Calculated properties

Task: estimate the RPBE on rescaled rev-vdW-DF2 geometries result for a single Si_Al defect in the first atomic layer of Al3Sc(111) (Al/Sc termination) (remark: the same calculation in rev-vdW-DF2 missed its lab check on pure metals).
Answer: substitution energy (Si taken from solid Si, Al returned to solid Al) -0.14 eV and segregation energy (from the like site 4.9 Å deep, negative if this site is favored) -0.29 eV